- gaseous tetrachlorooxotungsten (WOCl4), Cl atom (bonded to W; one of 4 alike), isolated molecule: all-electron r2SCAN ΔSCF on r2SCAN+rVV10 geometries (remark: its lab check passed, but lacked some of these elements) Cl 2p3/2 core-level shift (CLS) from the line of Cl bound to H in gas-phase HCl -1.35 eV
- pristine (-111) facet of m-ZrO2, Cl atom (bonded to Mo; Cl-Mo 2.29 Å) of intact adsorbed MoOCl4, surface coverage 0.75 nm⁻²: r2SCAN ΔSCF on r2SCAN+rVV10 geometries (remark: not checked against measurements; partly dissociated, with a bond stretched by over 18%; less sure, as electrons probably drifted into a level that the hole pulls down) Cl 2p3/2 core-level shift (CLS) from the line of Cl bound to Mo in gas-phase MoOCl4 -2.21 eV, screening contribution to the Cl 2p3/2 binding energy shift with respect to Cl bound to Mo in gaseous MoOCl4 -1.17 eV
- GaN(10-10) with one NH2 on each surface Ga atom and one H on each surface N atom, Cl atom (bonded to Mo; Cl-Mo 2.32 Å) of intact adsorbed MoO2Cl2, surface coverage 1.01 nm⁻²: r2SCAN ΔSCF on r2SCAN+rVV10 geometries (remark: not checked against measurements) Cl 2p3/2 core-level shift (CLS) from the line of Cl bound to Mo in gas-phase MoO2Cl2 -3.93 eV, initial-state component of the Cl 2p3/2 binding energy shift with respect to Cl bound to Mo in gaseous MoO2Cl2 -2.62 eV, screening contribution to the Cl 2p3/2 binding energy shift with respect to Cl bound to Mo in gaseous MoO2Cl2 -1.31 eV
- clean Ge(100)-p(2×2) with buckled dimers, Cl atom (in Cl5Si2; bonded to Si; Cl-Si 2.08 Å) of reacted Si2Cl6 (split into Cl5Si2 (on Ge) and Cl (on Ge)), surface coverage 0.78 nm⁻²: r2SCAN ΔSCF on r2SCAN+rVV10 geometries (remark: not checked against measurements; other products may be lower) Cl 2p3/2 core-level shift (CLS) from the line of Cl bound to Si in gas-phase Si2Cl6 -1.55 eV, initial-state component of the Cl 2p3/2 binding energy shift with respect to Cl bound to Si in gaseous Si2Cl6 0.27 eV, screening contribution to the Cl 2p3/2 binding energy shift with respect to Cl bound to Si in gaseous Si2Cl6 -1.82 eV
- bare W(110), Cl atom (in BCl2; bonded to B, and to 2 W of the surface) of the adsorbed product of the step BCl3 → BCl2* + Cl*, coverage 0.88 per nm²: r2SCAN ΔSCF on r2SCAN+rVV10 geometries (remark: not checked against measurements; the product may have lower forms) Cl 2p3/2 BE shift (after adding the work function of the surface without adsorbates, reference: Cl attached to B in BCl3 vapor) -2.03 eV, Cl 2p3/2 BE shift, initial-state part (adsorbate-free surface WF added, reference: Cl bonded to B in gas-phase BCl3) 1.42 eV, electronic relaxation part of the work-function-corrected chlorine 2p3/2 XPS shift vs. Cl attached to B in BCl3 vapour (Φ of the adsorbate-free surface added) -3.45 eV
- amorphous Si3N4 slab with 4.3 F/nm² and 4.3 NH/nm² on its surface, Cl atom (bonded to Al; accepting an H bond from N) of intact adsorbed AlMe2Cl, surface coverage 0.86 nm⁻²: PBEsol ΔSCF on r2SCAN+rVV10 geometries (remark: not checked against measurements; one small patch, and a learned potential made the glass; the surface is metastable, as it has a lower form) Cl 2p3/2 core-electron binding-energy shift relative to molecular dimethylaluminium chloride in the gas phase, Cl bound to Al -2.07 eV
- bare Si(100), with buckled dimers (p(2×2)), Cl atom (in Cl3Mo; bonded to Mo) of reacted MoCl5 (split into Cl3Mo (on Si) and 2 × Cl (on Si)), coverage 0.85 per nm²: r2SCAN ΔSCF on r2SCAN+rVV10 geometries (remark: not checked against measurements; other products may be lower) Cl 2p3/2 core-level shift (CLS) from the line of Cl bound to H in gas-phase HCl -4.46 eV, initial-state component of the Cl 2p3/2 binding energy shift with respect to Cl bound to H in gaseous HCl -0.69 eV, screening contribution to the Cl 2p3/2 binding energy shift with respect to Cl bound to H in gaseous HCl -3.77 eV
- aminated monoclinic HfO2(001), with 3.8 bridging NH2 and 3.8 bridging OH per nm², Cl atom (in ClMoO2; bonded to Mo) of the adsorbed product of the step N-H* + MoO2Cl2 → N-MoO2Cl* + HCl, coverage 0.95 per nm²: r2SCAN ΔSCF on r2SCAN+rVV10 geometries (remark: not checked against measurements; the surface is metastable, as it has a lower form; the product may have lower forms) Cl 2p3/2 core-level shift (CLS) from the line of Cl bound to Mo in gas-phase MoO2Cl2 -3.37 eV, initial-state component of the Cl 2p3/2 binding energy shift with respect to Cl bound to Mo in gaseous MoO2Cl2 -2.08 eV, screening contribution to the Cl 2p3/2 binding energy shift with respect to Cl bound to Mo in gaseous MoO2Cl2 -1.29 eV
- clean wurtzite ZnO(10-10), Cl atom (bonded to 2 Zn of the surface) of reacted BCl3 (split into BCl2 (on O and Zn) and Cl (on Zn)), surface coverage 0.75 nm⁻²: r2SCAN ΔSCF on r2SCAN+rVV10 geometries (remark: not checked against measurements; other products may be lower) Cl 2p3/2 core-level shift (CLS) from the line of Cl bound to B in gas-phase BCl3 -3.11 eV, initial-state component of the Cl 2p3/2 binding energy shift with respect to Cl bound to B in gaseous BCl3 -1.24 eV, screening contribution to the Cl 2p3/2 binding energy shift with respect to Cl bound to B in gaseous BCl3 -1.87 eV
- TiO2(101) (anatase, clean surface), Cl atom (bonded to Si, and to Ti of the surface; one of 2 alike) of intact adsorbed SiH2Cl2, surface coverage 0.86 nm⁻²: r2SCAN ΔSCF on r2SCAN+rVV10 geometries (remark: not checked against measurements; at best metastable, as a reacted form is lower) Cl 2p3/2 core-level shift (CLS) from the line of Cl bound to Si in gas-phase SiH2Cl2 -0.43 eV, initial-state component of the Cl 2p3/2 binding energy shift with respect to Cl bound to Si in gaseous SiH2Cl2 0.96 eV, screening contribution to the Cl 2p3/2 binding energy shift with respect to Cl bound to Si in gaseous SiH2Cl2 -1.39 eV
- uncovered (111) face of aluminum, Cl atom (in AlCl2; bonded to Al) of the adsorbed product of the step AlCl3 → AlCl2* + Cl*, surface coverage 0.91 nm⁻²: r2SCAN ΔSCF on r2SCAN+rVV10 geometries (remark: not checked against measurements; the product may have lower forms) Cl 2p3/2 BE shift (after adding the work function of the surface without adsorbates, reference: Cl attached to Al in AlCl3 vapor) -3.50 eV, Cl 2p3/2 BE shift, initial-state part (adsorbate-free surface WF added, reference: Cl bonded to Al in gas-phase AlCl3) -1.23 eV, electronic relaxation part of the work-function-corrected chlorine 2p3/2 XPS shift vs. Cl attached to Al in AlCl3 vapour (Φ of the adsorbate-free surface added) -2.27 eV
- OH-terminated bixbyite Y2O3(111) with a bridging OH density of 3.1 nm⁻², Cl atom (in Cl3Hf; bonded to Hf, and to Y of the surface; one of 2 alike) of reacted HfCl4 (split into Cl3Hf (on O and Y) and Cl (on Y)), surface coverage 0.52 nm⁻²: HSE06 ΔSCF on r2SCAN+rVV10 geometries (remark: not checked against measurements; other products may be lower) Cl 2p3/2 core-level shift (CLS) from the line of Cl bound to Hf in gas-phase HfCl4 -4.01 eV
- bare Cu(100), Cl atom (bonded to 4 Cu of the surface) of adsorbed atomic Cl, coverage 0.99 per nm²: PBEsol ΔSCF on r2SCAN+rVV10 geometries (remark: not checked against measurements) Cl 2p3/2 BE shift (after adding the work function of the surface without adsorbates, reference: Cl attached to H in HCl vapor) -3.96 eV
- silanol-terminated α-quartz SiO2(0001) slab (geminal SiOH: 9.7 nm⁻²), Cl atom (in Cl5Si2; bonded to Si; one of 5 alike) of the adsorbed product of the step O-H* + Si2Cl6 → O-Si(SiCl3)Cl2* + HCl (SiCl3 = trichlorosilyl), surface coverage 0.70 nm⁻²: HSE06 ΔSCF on r2SCAN+rVV10 geometries (remark: not checked against measurements; the product may have lower forms) Cl 2p3/2 core-level shift (CLS) from the line of Cl bound to Si in gas-phase Si2Cl6 -0.49 eV
- uncovered (0001) face of ruthenium, Cl atom (bonded to Nb, and to 2 Ru of the surface; one of 2 alike) of intact adsorbed NbCl5, surface coverage 0.99 nm⁻²: RPBE ΔSCF on r2SCAN+rVV10 geometries (remark: not checked against measurements) ΔE_B(Cl 2p3/2) + Φ(adsorbate-free surface), relative to the average over 5 Cl bonded to Nb in gaseous NbCl5 -1.97 eV
- bare Co(0001), Cl atom (in Cl3OW; bonded to W, and to 2 Co of the surface) of reacted WOCl4 (split into Cl3OW (on Co) and Cl (on Co)), coverage 1.19 per nm²: RPBE ΔSCF on r2SCAN+rVV10 geometries (remark: not checked against measurements; other products may be lower) Cl 2p3/2 BE shift (after adding the work function of the surface without adsorbates, reference: Cl attached to W in WOCl4 vapor) -2.19 eV